Calculated properties

Formula	Space group	Theory	N-type doping limit below the conduction-band bottom [eV]	P-type doping limit above the valence-band top [eV]
rhombohedral Bi2SnSe4	R-3m	the study of doping limits (r2SCAN+rVV10, against HSE06's band edges)	0.10	0.37